When InGa4As2Sb3 [R3m] (-1.5% uniaxial strain along [0001]) is calculated with PET-OMat-S (machine-learned potential), the volume is 28 Å³/atom. We ran DFT (PBEsol) on NaAgCdSiTe4 [I-4] (remark: without LO-TO splitting) and found that its highest zone-center phonon is 346 cm-1. When BrCl3Se4V4 [Cm, No. 8] is calculated with rVV10, the formation energy is -1.0 eV/atom. We ran DFT (PBEsol) on Hf2O8SiSn [C2/m, No. 12] (remark: doubtful: two programs disagree under PBEsol; without LO-TO splitting) and found that its highest zone-center phonon is 806 cm-1. We ran r2SCAN meta-GGA on HfSn2 [I4/mcm, No. 140] and found that its density of states within about 0.4 eV of the Fermi level is 0.476 states/eV per atom. When Br6STl2 [Fm-3m, No. 225] is calculated with DFT (PBEsol), the electron effective mass is 0.29 m_e. We ran r2SCAN meta-GGA on HgSe3TeZn3 [P3m1, No. 156] and found that its formation energy is -0.6 eV/atom. We ran r2SCAN+D4 on CdSe2TeZn2 [Cmc2_1, No. 36] and found that its hole mass (harmonic mean over directions) is 0.294 m_e. We ran PET-OMat-S (machine-learned potential) on Cu3NiP6Pd2 [R-3, No. 148] and found that its formation energy is -0.1 eV/atom. When IrNiV [P6_3/mmc, No. 194] is calculated with DFT (PBEsol), the bulk modulus is 287 GPa. We ran rVV10 on S5SeSn3 [P31m, No. 157] (under biaxial strain of +1.5% in the (0001) plane, other dimensions fixed) and found that its energy relative to the unstrained cell is 4.655 meV/atom and its mean in-plane stress, positive in tension is 1.988 GPa. We ran r2SCAN meta-GGA on Ca2Mg3Zn [R-3m] and found that its density of states within about 0.2 eV of the Fermi level is 0.611 states/eV per atom, its Drude plasma energy (mean over directions) is 5.407 eV, its Drude plasma energy (in the basal plane) is 5.284 eV, its Drude plasma energy (along c) is 5.645 eV, its resistivity times mean free path, ρλ (mean over directions) is 12.07 10⁻¹⁶ Ω m² and its resistivity times mean free path, ρλ (in the basal plane) is 12.53 10⁻¹⁶ Ω m².